Formula  System  Theory  Distance between the Ga and C atoms whose bond is broken in the reaction [Å]  Ga-C MBO (bond broken on reaction)  Distance between the B and Br atoms whose bond is broken in the reaction [Å]  B-Br MBO (bond broken on reaction)  Distance between the Ga and Br atoms that become bonded in the reaction [Å]  Mayer bond order of the new Ga–Br bond made by the reaction
post-reactive complex for Ga(CH3)3 + BBr3 → Ga(CH3)2Br + BBr2CH3 (ligand exchange, gas phase)  S = 0  ωB97X-D3(BJ)  4.02  0.00  2.12  0.82  2.52  0.50